{"formula": "hexagonal Na2OsO4", "sg": "P-62m", "case": "-3.6% biaxial (0001) strain at constant perpendicular cell length", "xc": "PBE", "remark": "doubtful: the gap is so narrow that the bands may be inverted", "conduction-band effective mass [m0]": 8.18}